{"compound": "K₃Ag₃P₂", "space_group": "R3̄m", "method": "HSE", "average electron effective mass [m_e]": 0.32}
{"compound": "OsPt4", "space_group": "I4/m", "method": "GGA-PBEsol", "volume per atom [Å³ per atom]": 14.7}
{"compound": "CsClBr₆", "space_group": "R3̄m", "method": "GGA-PBEsol", "remark": "doubtful", "volumetric mass density [g/cm³]": 3.720}
{"compound": "CdLa₂SiO₆", "space_group": "R3̄", "method": "SevenNet-l3i5 (machine-learned potential)", "remark": "without LO-TO splitting", "highest optical phonon frequency at Γ [cm^-1]": 696}
{"compound": "Al₅N₂As₃", "space_group": "R3m", "method": "HSEsol", "mean density of states in a window of roughly ±0.2 eV centred on E_F [states/eV per atom]": 0.038}
{"compound": "MoPt2-type VPt₂", "method": "r²SCAN", "remark": "without LO-TO splitting", "highest optical phonon frequency at Γ [cm^-1]": 230}
{"compound": "alpha-Bi₂SeO₅", "system": "ε_biax = +1.6% in the (100) plane", "method": "PET-OMat-S+D3(BJ) (machine-learned potential)", "ΔE vs. the undeformed cell [meV atom⁻¹]": 2.764, "average in-plane normal stress (+ tensile, − compressive) [GPa]": 1.620}
{"compound": "Ba3Lu4O9", "space_group": "R3", "system": "-2.4% biaxial strain in the (10-10) plane", "method": "GGA-PBEsol", "lowest optical-branch frequency at the BZ center (negative for an imaginary mode) [cm^-1]": 41.07, "⟨ε_∞⟩": 4.461, "mean long-wavelength refractive index": 2.112}
{"compound": "copper metavanadate (CuV₂O₆)", "space_group": "P1̄", "system": "+1% strain along [001], no Poisson relaxation", "method": "HSE", "remark": "without LO-TO splitting", "highest optical phonon frequency at Γ [cm^-1]": 1041}
{"compound": "GaBAsSb", "space_group": "Cc", "method": "r²SCAN", "average electron effective mass [m_e]": 0.26}
{"compound": "aluminum antimonide (AlSb)", "system": "ε_biax = +2.4% in the (110) plane", "method": "r²SCAN", "ΔE vs. the undeformed cell [meV atom⁻¹]": 12.17, "average in-plane normal stress (+ tensile, − compressive) [GPa]": 2.677}
{"compound": "Cs₂SrCdCl₆", "space_group": "Fm3̄m", "method": "PET-MAD-S 1.6+D3(BJ) (machine-learned potential)", "remark": "without LO-TO splitting", "highest optical phonon frequency at Γ [cm^-1]": 292}